First-principles data

[r2SCAN] Ca4AlSn3 in #25: formation energy = -0.7 eV/atom